We ran r2SCAN on Mg3SbAs (C2/m) (remark: doubtful: the cell and its end members may not have kept one structure) and found that its ΔH_mix relative to Mg3Sb2 (P-3m1) and Mg3As2 (P-3m1) is 22.34 meV atom⁻¹.